Calculations on a neutral selenium vacancy (site 2 of 2) in Pt₃SSe₂Te₃ (No. 8) (27-atom host supercell) with HISS yield a density of states within about 0.4 eV of the Fermi level of 0.184 states/eV per atom.

With HISS, we obtain for a neutral rhodium vacancy in LaRuRhAs₂ (No. 119) (25-atom host supercell) a density of states within about 0.4 eV of the Fermi level of 0.339 states/eV per atom.

Calculations on VIr3 (Pm-3m) with HSE12 yield a density of states within about 0.4 eV of the Fermi level of 0.308 states/eV per atom.

Calculations on SrMg₆Ga₂ (No. 123) with rev-vdW-DF2 yield a density of states within about 0.4 eV of the Fermi level of 0.394 states/eV per atom.

With LDA, we obtain for YCo₄Sn₂Ge₄ (No. 121) a density of states within about 0.4 eV of the Fermi level of 0.515 states/eV per atom.

With PBEsol, we obtain for Hf substituting for Zr (11-fold site) in Zr6Bi2As (P31m) (1 in 18) a density of states within about 0.4 eV of the Fermi level of 0.836 states/eV per atom.

Calculations on a lead-on-indium substitution in SrInB₂O₆ (No. 148) (1/4 substitution) with optPBE-vdW yield a density of states within about 0.4 eV of the Fermi level of 0.429 states/eV per atom.

Calculations on Au substituting for Ir in ScIr2In (P4/mmm) (1 in 16) with SOGGA11 yield a density of states within about 0.4 eV of the Fermi level of 0.284 states/eV per atom.

With r2SCAN, we obtain for a mercury-on-silver substitution in AgBiF₅ (No. 15) (1/4 substitution) a density of states within about 0.4 eV of the Fermi level of 0.205 states/eV per atom.

Calculations on a vanadium-on-molybdenum substitution (next to 8 Mo and 4 Ni) in Mo₆PtNi (No. 123) (1/24 substitution) with PBEsol yield a density of states within about 0.4 eV of the Fermi level of 0.917 states/eV per atom.

Calculations on a neutral Ti vacancy (site 5 of 5) in WTi5C4Si2 (P3m1) (48-atom cell) with r2SCAN+SOC yield a density of states within about 0.4 eV of the Fermi level of 0.315 states/eV per atom.

Calculations on a germanium-on-carbon substitution (site 4 of 6) in Ta₄NbV₃C₈ (No. 25) (1/16 substitution) with r2SCAN yield a density of states within about 0.4 eV of the Fermi level of 0.390 states/eV per atom.